| compound | space group | system | functional | remark | net spin within the atom's Voronoi cell [electrons] |
|---|---|---|---|---|---|
| diamond cubic Si | Fd-3m, no. 227 | Sn_Si–C_i complex, charge +1, spin 1/2, about Cs symmetry, nucleus: Si with 4 Si at 2.33 to 2.36 Å, 3.2 Å from the atom with the most spin, mean of 2 alike | PBEsol on HSE06 geometries | sensitive to the k-mesh | 0.023 |